[r2SCAN+rVV10] β-ZrF4(100) with one added ZrF4 unit, reaction Zr(tfac)4* → Zr(tfac)4(g) (tfac = trifluoroacetylacetonate) at the added Zr atom (originally bonded to 6 F), 1.54 nm² cell (remark: not checked against measurements; a state may be metastable; crowded by its periodic images): desorption energy of the volatile etch product = 2.18 eV
[r2SCAN+rVV10//rev-vdW-DF2] SiH₃N(CH₃)₂/C54-TiSi₂(111) (Si-terminated, Si precoverage 8.8 nm⁻²), 1.36 nm² cell (remark: the same calculation in rev-vdW-DF2 missed its lab check on clean surfaces): E_ads (negative if bound) = -0.98 eV
[LDA] antiparallel bilayer of CdI2-type ZnBr2 on PtSe2 sliding from AbC AcB to AbC BaC stacking, sites lettered from the bottom, anions in capitals, strained to a common lattice (remark: not checked against measurements): lattice constant = 3.669 Å, change in the electrostatic potential discontinuity, top-side minus bottom-side vacuum = -130.8 mV, switchable out-of-plane polarization P_2D (half the absolute change in dipole per area) = 0.579 pC/m, barrier height for sliding out of AbC BaC stacking = 16.12 meV per unit cell, area-normalized sliding barrier from AbC BaC stacking = 1.383 meV Å⁻², barrier height for sliding out of AbC AcB stacking = 10.96 meV per unit cell
[transition-state theory on HSE06//r2SCAN+rVV10 with r2SCAN+rVV10's prefactor] single As adatom on clean GaAs(110) (remark: the same calculation in r2SCAN+rVV10 missed its lab check on barriers; a lower route may have been missed): per-path rate constant for hopping in the lowest-barrier direction at 25 °C = 4.6e-07 s⁻¹, per-path rate constant for hopping in the lowest-barrier direction at 100 °C = 0.0031 s⁻¹, per-path rate constant for hopping in the lowest-barrier direction at 250 °C = 72 s⁻¹, per-path rate constant for hopping in the lowest-barrier direction at 400 °C = 19000 s⁻¹
[B2GP-PLYP-D3(BJ)//ωB97X-D3(BJ)] gaseous TiCl4(NCMe), name: (acetonitrile)tetrachlorotitanium (remark: not checked against measurements; the ion may have a lower form): adiabatic electron affinity for forming the anion as weakly bound fragments = 2.67 eV
[r2SCAN on r2SCAN+rVV10 geometries] hydroxylated (-111) surface of monoclinic HfO₂ with 2.3 terminal and 2.3 bridging OH groups per nm², surface O atom (bonded to 3 Hf, and to Zr of the adsorbate; 1.4 Å below the adsorbate-free surface's top heavy atom) beside the adsorbed product of the step O-H* + O-Zr(NMe2)3* → (O)2Zr(NMe2)2* + HNMe2 (earlier: Zr(NMe2)4 binds at O-H and loses NMe2 as HNMe2), coverage 0.76 per nm² (remark: the product may have lower forms): Bader effective charge of oxygen in the ground state = -1.35 e, q_Bader(O) with the core hole (hole charge included) = -0.82 e
[DD-r2SCAN] InGaZnO4 [P2/m], N on O's site next to Si on Ga's site, with its cations ordered, on the O site with 2 Ga + 2 Zn neighbours at a mean 2.03 Å, net spin 1 μB at charge +1 and 0 μB at charge 0 (remark: such values missed their lab check): energy released on relaxing charge state +1 from the equilibrium geometry of charge state 0 to its own = 1.26 eV, mean number of phonons emitted (Huang–Rhys factor) on relaxing in charge state +1 from the charge 0 geometry = 44, effective phonon energy at charge +1, +1/0 configuration coordinate = 25 meV, energy released on relaxing charge state 0 from the equilibrium geometry of charge state +1 to its own = 1.32 eV, mean number of phonons emitted (Huang–Rhys factor) on relaxing in charge state 0 from the charge +1 geometry = 46, effective phonon energy at charge 0, +1/0 configuration coordinate = 25 meV
[harmonic transition-state theory on RPBE//rev-vdW-DF2] reaction Ru(EtCp)(dmpd)* + O* → Ru(CH3C(CH2)CHC(CH2)CH2)(EtCp)* + OH* on Ru(10-15) precovered with 5.9 O per nm², 1.69 nm² cell, dmpd: 2,4-dimethylpentadienyl (remark: the layer rearranges into a higher form than its reference, and a lower one may exist; the barrier may be far too high, as the path may not begin at the reactant's lowest pose; the search may have missed a lower arrangement of the layer; may be too fast, as any rise to the separated fragments isn't counted): log10 k_fwd (s⁻¹ per site, unit coverages) at 200 °C = -17.9, log10 k_fwd (s⁻¹ per site, unit coverages) at 300 °C = -12.7, log10 k_fwd (s⁻¹ per site, unit coverages) at 400 °C = -9.1
[B3LYP-D4/C-PCM] Si(OSiH₃)(SiH₃)₂-H + H₂O₂ + NH₃ reaction in water oxidizing the Si-H bond (cluster model of silicon's native oxide), 3 further explicit waters, etchant at 1 mol/L, its parts already together, multistep oxidation (remark: this method missed its lab check): Gibbs free energy increase at 25 °C between the two points that define the ωB97M-V barrier = 74.5 kJ/mol
[r2SCAN molecular dynamics] Mo(110), with half a layer of O in threefold hollows (2×1), then modified (added F: 7.2 per nm²), recoil ejection of MoO from the surface, kick along the outward normal to the group MoO as a whole with ligands that it shared with its neighbours, which has 10 Mo-Mo, 1 Mo-F, 1 Mo-O and 2 O-Mo bonds to the surface and whose Mo lies 1.42 Å below the highest atom, 1.12 nm² cell at 0 K (remark: not checked against measurements): estimated outward kinetic energy of the ejected MoF after a recoil of 15.35 eV = 1.53 eV
[transition-state theory on rev-vdW-DF2//r2SCAN+rVV10] α-cristobalite SiO2(101) with 4.9 single silanols per nm², reaction O-Zr(NEtMe)3* → O-Zr(NEtMe)(NMeCHMe)* + HNEtMe (hydrogen transfer between ligands; following O-H* + Zr(NEtMe)4 → O-Zr(NEtMe)3* + HNEtMe; the grafted Zr is bonded to one O and one OH of the surface), 1.63 nm² cell (remark: not checked against measurements; the products lie above the transition state): log10 of the barrier-crossing rate constant (k in s⁻¹) at 100 °C = -2.4, log10 of the barrier-crossing rate constant (k in s⁻¹) at 200 °C = 0.8, log10 of the barrier-crossing rate constant (k in s⁻¹) at 300 °C = 3.0, log10 of the barrier-crossing rate constant (k in s⁻¹) at 400 °C = 4.5
[LAK on r2SCAN geometries] amorphous 1:2:1 indium-gallium-zinc oxide, In atom (bonded to 6 O; 2.64 Å from the defect) at an O vacancy holding two H (charge +2; as one H on metal and a hydroxyl; the missing O was bonded to 1 In, 1 Ga and 1 Zn; nearest metals Zn at 1.9 Å, Ga at 2.1 Å, In at 2.9 Å, Ga at 3.3 Å and Ga at 3.3 Å) (remark: such values missed their lab check, which had only other elements; a learned potential made the glass): ¹¹⁵In nuclear quadrupole coupling constant (C_Q) = 205 MHz
[ωB97M-V/SMD//B3LYP-D4 with 12 explicit outer waters] [Co(H₂O)₆]²⁺ + C₆H₁₈N₄ = [Co(C₆H₁₈N₄)(H₂O)₂]²⁺ + 4 H₂O (aqueous), ligand, in any protonation state: triethylenetetramine (remark: this method missed its lab check; the method's mean absolute error on like measurements is 2.5 log units): log K for binding at 25 °C = 19.3, standard Gibbs energy of reaction (Δ_rG°) at 25 °C = -110.2 kJ/mol
[HSE06] α-aluminium oxide [R-3c, No. 167], point defect Pt_Al, charge -1, spin 1, about C3 symmetry, nucleus: Al with 6 O at 1.84 to 2.01 Å, 2.81 Å from the atom with the most spin, mean of 3 alike (remark: the isotropic part lacks core polarization): ²⁷Al Fermi contact coupling A_iso = -3.05 MHz, ²⁷Al anisotropic hyperfine constant b (A∥ = a + 2b) = 0.65 MHz
[r2SCAN+rVV10] 1H-MoS₂ monolayer (free-standing) with two nearest-possible S vacancies on opposite faces, plus one F atom, at the transition state for passing through (remark: bonds of the sheet break open): net spin magnetisation = 1 μ_B, maximum magnitude of an atomic moment opposed to the main moment, PAW-sphere integrated = 0.98 μ_B, m_max in the PAW sphere = 1.11 μ_B
[rev-vdW-DF2] interstitial nitrogen just below the aluminum-terminated (110) surface of Al₃Ti, the most weakly bound atom of an adsorbed layer of 10.0 N atoms/nm² (7 per cell), with the others left on the surface, most stable site up to 2.15 Å deep (remark: the layer reconstructs the surface, and other reconstructions may be lower; a whole plane shifted sideways, so it may depend on the slab's size; metastable, as a structure with a displaced host atom lies lower): h_N above the clean-surface top atomic plane = -0.60 Å, N–Al nearest-neighbour distance = 1.87 Å, N–Ti nearest-neighbour distance = 1.92 Å, shortest distance from this nitrogen atom to another nitrogen atom of the layer = 2.73 Å, QTAIM charge of N = -2.11 e